Calculated properties

compound	space group	system	functional	remark	result
rearranged form of amorphous Si3N4 with NH2 and NH	-	recoil ejection of N from the surface, kick along the outward normal to the N atom, which has 3 N-Si bonds to the surface and lies 2.80 Å below the highest atom, 1.16 nm² cell at 0 K	r²SCAN	not checked against measurements; a learned potential made the glass	unrelaxed removal energy of neutral N (all atoms fixed) 9.74 eV
non-passivated (112̄0) surface of 4H-SiC	-	surface Si atom (bonded to 3 C, and to N of the adsorbate; 0.1 Å below the adsorbate-free surface's top heavy atom) beside reacted SiMe3(NMe2) (split into C4H12NSi (on C and Si) and CH3 (on Si)), surface coverage 0.93 nm⁻²	HSE06 ΔSCF on r²SCAN+rVV10 geometries	its lab check passed, but had no case like this; other products may be lower	Si 2p3/2 BE (vs. E_vac of the adsorbate-free surface, one-point calibration to experiment) 105.70 eV; silicon 2p3/2 core-electron binding energy shift (ΔCEBE) from the same level in the substrate 0.13 eV
reaction Ru(acac)2(CO)₂* → Ru(CH₃C(O)CHC(CH₂)O)(acac)(CO)₂* + H* on Ru(0001) precovered with 13.2 Al per nm²	-	1.59 nm² cell, acac: acetylacetonate	rev-vdW-DF2	this method missed its lab check on clean surfaces' barriers; the surface itself rearranges; the search may have missed a lower arrangement of the layer	forward barrier Ea,fwd, referenced to the adsorbed reactant 1.46 eV
W(CO)₂(N₂)⁻ + CO⁺ ion-pair channel of gas-phase W(CO)₃(N₂) under electron impact	-	-	CCSD(T)//ωB97X-D3(BJ)	not checked against measurements	thermochemical threshold at 0 K 14.55 eV
hydrogenated amorphous silicon (a-Si:H) containing 10% hydrogen (H₁₂Si₁₀₈ supercell)	-	reaction Si-H + HCl → Si-Cl + H2 of one molecule with one Si-H bond, cleaving one typical 1.5 Å bond, attacked Si center with r_Si–H = 1.50 Å and r_Si–Si = 2.38/2.39/2.41 Å, leaving H coordinated by 1 Si	transition-state theory on r²SCAN+rVV10	not checked against measurements; a learned potential made the glass; some cells of the glass have a lower form; may be several orders of magnitude too high; no tunnelling or back reaction	log10 per-bond rate (s⁻¹, equilibrated with 1 bar of gas, 25 °C) -15.7
amorphous SiOCN with 11 at.% H (Si₄₀O₄₀N₁₈C₁₀H₁₄ model)	-	reaction Si-C + HBr → Si-Br + H-C of one molecule with one Si-C bond, avg. over 3 typical bond sites	rev-vdW-DF2 on r²SCAN+rVV10 geometries	the same calculation in r2SCAN+rVV10 missed its lab check on reaction energies; the glass is a bond-switching model; many such bonds gave no path	reaction energy ΔE referenced to the isolated molecule and the bare glass, negative if favorable 0.64 eV
amorphous In-Ga-Zn-O (In:Ga:Zn = 3:2:1)	-	In atom (bonded to 6 O; 3.62 Å from the defect) at an O vacancy holding one H (charge -1; as H on metal; the missing O was bonded to 2 In, 1 Ga and 1 Zn; nearest metals Ga at 1.9 Å, Zn at 2.1 Å, In at 2.2 Å, In at 2.4 Å and In at 3.6 Å)	LAK on r²SCAN geometries	such values missed their lab check, which had only other elements; a learned potential made the glass; it may ionize in a larger cell; metals trap two of the electrons, and in HSE06 such forms are almost never as stable as charge +1	¹¹⁵In quadrupolar coupling constant C_Q 262 MHz
uncovered (110) surface of GeO₂ with the rutile structure	-	ordered monolayer of the alcohol C18H38O (R-OH → RO* + H*, R = octadecyl, H* on a surface anion)	optB88-vdW on rev-vdW-DF2 geometries	not checked against measurements; sensitive to the slab's thickness; a small difference, which magnifies errors; at one density or more, protons moved, so the layer isn't quite the equation's product	reaction energy ΔEr per molecule inserted into the monolayer (from 2.80 to 3.74 molecules/nm², negative if downhill) -3.5 eV; reaction energy ΔEr per molecule inserted into the monolayer (from 3.74 to 4.20 molecules/nm², negative if downhill) -1.9 eV
thermal ALD of ZrAl3 on Al-terminated D023-ZrAl3(110) from ZrCpCl3, then Al(C2H5)3	-	doses: 10 Pa for 2 s then 100 Pa for 10 s, with 5 s purges	a mean-field microkinetic model on r²SCAN+rVV10//rev-vdW-DF2 (worse than guessing on published processes)	this model missed its lab check; the model has no sink for the precursor's carbon, so any that stays limits growth; no growth of ZrAl3, with solid C favoured; that may be false, as this functional puts deposition too far uphill	net growth per cycle (GPC) of Al at 300 °C 0.034 atoms/nm²; net growth per cycle (GPC) of Zr at 300 °C 0.00 atoms/nm²
polar Pca2₁ phase of Hf₀.₅Zr₀.₅O₂ with 6.25 cat.% Mg and compensating vacancies on 3.12% of O sites	-	(001) film with εxx = εyy = +2% in the film plane, one Hf₁₅Zr₁₅Mg₂O₆₂ SQS supercell, all polar units switched together via the tetragonal phase	r²SCAN+rVV10	not checked against measurements; the tetragonal structure is distorted	polarisation switching barrier 32.1 meV per formula unit; relative energy of the reversed state (initial state = 0, dopants not redistributed) 2.9 meV per formula unit; Psp (half the switching charge along c) 39.9 μC/cm²
Ca on Ga's site with added H near the interface of Al2O3 on GaN(0001)	-	3.3 Å into the GaN from interface 1, the Ga face, (0001), of GaN against Al2O3	HSE06	one site in one model; its depth differs with its charge; not checked against measurements	energy change upon passivation, with atoms supplied by or released as H₂ molecules and the Fermi energy at the center of the GaN bandgap (negative when exothermic) -0.86 eV
one Zr atom on substrate-free monolayer 1H-MoSe₂ with one vacant Mo site	-	-	r²SCAN+rVV10	this method missed its lab check	E_ads at the most favorable site, referenced to the isolated atom, positive for binding 12.83 eV; saddle-point energy for permeation relative to the free atom -6.38 eV; E_f at the lowest-energy site (μ_Zr = bulk Zr) -6.87 eV; formation energy of the pass-through transition state, referenced to bulk Zr -0.43 eV; energy relative to an adatom on the pristine sheet at its deepest site -10.45 eV; ΔETS for passing through the sheet (ref. adatom on pristine sheet) -4.01 eV
wurtzite aluminum nitride	P6₃mc, hexagonal	Sc substituting for Al paired with a N vacancy, most stable configuration of each charge state	HSE06	not checked against measurements	ε(0/+1) − Ev 3.63 eV; dε(+1/0)/dP, referenced to the VBM 1 meV/GPa; pressure coefficient of EC − ε(+1/0) 43 meV/GPa
fluorinated rutile SnO₂(110) (9.3 F/nm²)	-	ligand transfer F* + Hhfac → hfac* + HF, which hands hfac to a top Sn atom (originally bonded to 5 O and 1 F), simulation cell with a 1.29 nm² cross-section parallel to the surface	HSE06-D3(BJ)//r²SCAN+rVV10	r2SCAN+rVV10 missed its lab check on barriers; a lower path may exist; sensitive to the slab's thickness	E(TS) − E(adsorbed state) 1.05 eV; energy of the TS referenced to the separated reactants 0.52 eV; energy barrier of the back reaction from the adsorbed products 0.35 eV
the second transition state in the aqueous cleavage of the Ta-O bond of TaO(OH)2-OTaO(OH)2 (a cluster model of Ta2O5) by oxalic acid	-	3 further explicit waters, etchant at 1 mol/L, a path on which the metal first binds the new group; at this point: Ta-O forms	ωB97M-V/SMD//B3LYP-D4	-	Wiberg bond order (WBO) of the tantalum–oxygen bond to the leaving group 1.02; net atomic charge of the tantalum centre from intrinsic atomic orbitals 1.99 e; intrinsic atomic orbital (IAO) charge of the departing oxygen -0.74 e; Wiberg bond order (WBO) of the forming tantalum–oxygen bond 0.05
beta-Ga2O3	C2/m	Au on Ga's site, charge -1, spin 1/2, on the Ga site with 6 O at a mean 2.00 Å, about C1 symmetry, nucleus: O with 3 Ga at 1.85 to 2.08 Å and 1 Au at 2.17 Å, 2.17 Å from the atom with the most spin	PBEsol on HSE06 geometries	-	isotropic ¹⁷O hyperfine constant A_iso -52.5 MHz; anisotropic part b of the ¹⁷O hyperfine interaction (A∥ = a_iso + 2b) -17.9 MHz; e²qQ/h for ¹⁷O -1.79 MHz; Voronoi spin population of the atom 0.112 electrons
clean Ir(111)	-	band of the torsion of CH3 bonded to N (4 modes per cell) at the reacting site after the step Hf(NMe2)4 → Hf(NMe2)3* + NMe2*, cell covering 1.0 square nanometres	PBEsol	not checked against measurements; the product may have lower forms	infrared band strength per cell for out-of-plane polarisation 0.6 km/mol
parallel bilayer of CdI2-type ZnCl2 on GaS in AbbA BcA stacking	-	stacking sequence read from the bottom up, capital letters denote anions, lattice-matched by strain	LDA	not checked against measurements	Ev vs. top-surface vacuum level -6.337 eV; CBM energy referenced to the top-surface vacuum level -3.900 eV
amorphous-phase In₂O₃	-	In atom (bonded to 6 O; 3.14 Å from the defect) at interstitial H (charge +1; as a hydroxyl; nearest metals In at 2.5 Å, In at 2.6 Å, In at 2.7 Å, In at 2.8 Å and In at 3.0 Å)	r²SCAN	such values missed their lab check, which had only other elements; a learned potential made the glass	¹¹⁵In quadrupolar coupling constant C_Q 190 MHz; quadrupolar asymmetry parameter ηQ 0.82
wurtzite GaN	P63mc	Zn on Ga's site next to interstitial F, charge -1, spin 1/2, about Cs symmetry, nucleus: Ga with 4 N at 1.95 to 1.96 Å, 2.68 Å from the atom with the most spin	PBEsol on HSE06 geometries	-	nuclear quadrupole coupling constant (NQCC) of gallium-69 4.79 MHz; Voronoi spin population of the atom 0.001 electrons
interstitial O in amorphous Ga-Zn oxide (Ga:Zn = 1:1)	-	at a site where it rests at charge 0 as a peroxide ion, with O bonded to Ga at 1.92 Å, Ga at 1.93 Å, and O bonded to Zn at 2.04 Å, Zn at 2.13 Å, Fermi level at the conduction band minimum, against ½O2	r²SCAN	a learned potential made the glass; not checked against measurements, and a related check on crystals missed; one site in one model; may include the glass's own relaxation	energy required to form the defect in charge state 0 0.99 eV
Rh solute atom at the Σ3 (111) symmetric tilt grain boundary about [11̄0] in fcc Cu	-	replacing Cu at the grain-boundary plane, solute density 1/0.66 nm⁻²	r²SCAN	this method missed its lab check	E_seg vs. substitutional solute in bulk Cu (E_seg < 0: segregation favored) 0.04 eV
amorphous Nb2O5	-	reaction Nb-O + H2 → Nb-H + H-O of one molecule with one Nb-O bond, at one 3.99 Å bond picked for a low transition state, with the attacked Nb bonded to 6 O, and the leaving O to 2 Nb at angles of 55° and 167° to the bond	rev-vdW-DF2 on r²SCAN+rVV10 geometries	barely checked against measurements; a learned potential made the glass; other bonds change too; probably about 0.2 eV too low, to judge by coupled cluster on molecules; the search is unsure in glasses with a metal; reducing the cations instead may be far more favourable; the attacked bond doesn't fully break	Ea (from the molecule's lowest state next to the bond) 0.63 eV
H₃PO₄-mediated splitting of the Hf–O bond in the Hf(OSiH₃)₂(OH)-OSiH₃ cluster model of hafnium silicate in aqueous media	-	explicit solvation by 3 further H2O, 1 mol dm⁻³ etchant, mechanism in which the metal first coordinates the new ligand	ωB97M-V/C-PCM//B3LYP-D4	this method missed its lab check; includes the metal's uptake of water; the metal may hold too few waters; forms with a further bridge, which can be much lower, were left out	Gibbs energy change ΔG for forming the prereaction complex from the separated reactants at 25 °C -76.5 kJ/mol; ΔG‡(TS1) vs. separated reactants (Hf–O formation, 25 °C) -33.9 kJ/mol; Gibbs energy change at 25 °C from the separated reactants to the first intermediate (bond uncleaved, metal bearing a new group other than water) -108.4 kJ/mol; TS2 free energy vs. free reactants (2 H transfers, 25 °C) -73.7 kJ/mol; Gibbs free energy of the second intermediate (bond intact, new non-water ligand on the metal) relative to the separated reactants at 25 °C -79.4 kJ/mol; ΔG(TS3, Hf–O cleavage) vs. separated reactants at 25 °C -43.8 kJ/mol
a-In-Zn-O (cation ratio In:Zn = 1:1)	-	O atom (bonded to 3 In and 1 Zn; 3.99 Å from the defect) at interstitial H (charge +1; as a hydroxyl; nearest metals In at 2.6 Å, Zn at 2.6 Å, In at 2.6 Å, In at 2.7 Å and In at 3.2 Å)	r²SCAN	not checked against measurements; a learned potential made the glass; without the cell's charged background, about 0.2 eV higher per unit of positive charge; with the core hole its sign may differ	O 1s binding energy shift in the initial-state approximation, relative to the O mean in the pristine film 0.13 eV; initial-state chemical shift of the O 1s XPS binding energy from the same atom's defect-free value -0.02 eV
ordered Hf₀.₅Zr₀.₅O₂	Pc, monoclinic	Y substituting for Zr paired with Y substituting for Zr, 0 charge state, polar o-phase, Hf and Zr ordered on alternate (001) planes	r²SCAN	such values missed their lab check, which had only other elements	initial-state chemical shift of the hafnium 4f binding energy for one atom 3.1 Å from the centre of the defect, referenced to the perfect lattice -0.34 eV
amorphous In-Ga-Zn-O (In:Ga:Zn = 5:1:3)	-	metal with a share of the trapped electrons at an O vacancy holding one H (charge -1; with two electrons trapped on metals)	LAK ΔSCF on r²SCAN geometries	not checked against measurements; a learned potential made the glass; without the cell's charged background, about 0.2 eV higher per unit of positive charge; most sites may ionize in a larger cell; most sites are probably less stable than at charge +1	Ga 2p ⟨ΔEb⟩ over 4 Ga sites (zero at the mean Ga binding energy of the film without defects) -0.41 eV; lowest Ga 2p binding energy shift among 4 Ga sites with respect to the Ga average in the defect-free film -0.82 eV; Ga 2p core-level shift (CLS) from the mean Ga 2p BE of the defect-free film, maximum across the 4 sites that are Ga -0.15 eV; In 3d ⟨ΔEb⟩ over 30 In sites (zero at the mean In binding energy of the film without defects) -0.36 eV; lowest In 3d binding energy shift among 30 In sites with respect to the In average in the defect-free film -0.70 eV; In 3d core-level shift (CLS) from the mean In 3d BE of the defect-free film, maximum across the 30 sites that are In 0.03 eV
hafnium	P6₃/mmc, hexagonal	Cl in an interstitial position, energetically favored site, chlorine surrounded by 6 Hf, supplied by HCl decomposition giving off H₂	r²SCAN+rVV10 on rescaled r²SCAN geometries	not checked against measurements	solution energy without ZPE correction 0.01 eV; E_sol incl. r2SCAN ZPE 0.03 eV
antiferrodistortive strontium titanate	-	Mg substituting for Ti, net spin moment: 1 μB for charge -1, 0 μB for charge -2	HISS	one charge is never the lowest (negative U); depends on the cell's size; may include a distortion of the host itself; from an extrapolated curve; such barriers missed their lab check, and real ones can be far lower	Eb (Marcus), electron capture, q = -1 0.65 eV; classical hole capture barrier at charge -2 from the configuration coordinate diagram 0.09 eV; Marcus barrier for hole capture in charge state -2 0.09 eV
zincite (zinc oxide)	-	Cu substituting for Zn paired with S substituting for O, charge 0, spin 1/2, about Cs symmetry, nucleus: Cu with 3 O at 1.91 to 2.12 Å and 1 S at 2.22 Å, part of the defect and with the most spin	DD-PBE0 on HSE06 geometries	transition-metal guests' couplings missed their lab check; the orbital term is left out, and may be large	⁶³Cu anisotropic hyperfine constant b (A∥ = a + 2b) -245 MHz
gaseous WF5(NHtBu)	-	name: (tert-butylamido)pentafluorotungsten	G0W0@ωB97X-D3(BJ)//ωB97X-D3(BJ)	not checked against measurements	vertical ionization energy from occupied level 7 (counted from the HOMO, degenerate levels as one) 14.0 eV; vertical ionization energy from occupied level 8 (counted from the HOMO, degenerate levels as one) 14.5 eV; vertical ionization energy from occupied level 9 (counted from the HOMO, degenerate levels as one) 14.5 eV; vertical ionization energy from occupied level 10 (counted from the HOMO, degenerate levels as one) 14.8 eV; vertical ionization energy from occupied level 11 (counted from the HOMO, degenerate levels as one) 15.0 eV; vertical ionization energy from occupied level 12 (counted from the HOMO, degenerate levels as one) 15.4 eV
reaction Al(CH3CH(CH2)CH3)2(Me-amd)* → Al(CH3CH(CH2)CH3)2* + Me-amd* on Al-terminated NiAl(100)	-	Me-amd: N,N'-dimethylacetamidinate	harmonic transition-state theory on rev-vdW-DF2	this method missed its lab check on barriers	log10 of the forward rate coefficient in s⁻¹ at 200 °C 8.4; log10 of the forward rate coefficient in s⁻¹ at 300 °C 9.4; log10 of the forward rate coefficient in s⁻¹ at 400 °C 10.1; log10 kb (s⁻¹ per site, unit coverages) at 300 °C 5.7; reactive sticking coefficient at 300 °C (log10) 0.0